{"formula": "slab model of the orthorhombic Pca21 HfO₂ (100) surface (free-standing, 6 cation layers)", "case": "polarization along c, 1×2 supercell, unpassivated, 1 Si on Hf sites per 51 Å², in the central layers", "xc": "r2SCAN on r2SCAN+rVV10 geometries", "remark": "not checked against measurements; includes the doped film's leaving its phase", "energy to dissolve Si, consuming low cristobalite and producing monoclinic HfO₂ [eV per Si]": 0.202}